Computed values

* Ba2PdPtH8 [C2/m]: PBEsol (remark: without LO-TO splitting) highest optical phonon frequency at Γ 2076 cm⁻¹
* tetragonal SrAuCuGe$_{2}$ [No. 119]: PBEsol (remark: without LO-TO splitting) highest optical phonon frequency at Γ 216 cm⁻¹
* CaRh2ZnSi [I4mm], at 5 GPa: r²SCAN (remark: without LO-TO splitting) highest optical phonon frequency at Γ 402 cm⁻¹
* orthorhombic Ga$_{2}$AlPAs$_{2}$ [No. 44]: PBEsol (remark: without LO-TO splitting) highest optical phonon frequency at Γ 415 cm⁻¹